Calculated properties

r²SCAN+U gives monoclinic CoO₆RuSr₃ (C2/c, #15) (at a temperature of 600 K) a third-order force as a percentage of the second-order force for classical thermal displacements of 22, a % of heat-carrying phonon scattering from 4ph processes of 19 and a coherence contribution to lattice thermal conductivity in percent of 34.